| crystal | system | functional | remark | total energy minus that of 0.833 rutile TiO2 and 0.167 rutile SnO2 combined [meV per formula unit] |
|---|---|---|---|---|
| superlattice of alternating rutile TiO2 and SnO2 layers in the (100) orientation | alternating 5 and 1 cation planes, zero stress | r2SCAN+rVV10 | not checked against measurements; the rutile cell can't hold a distortion that may lower it | 36.5 |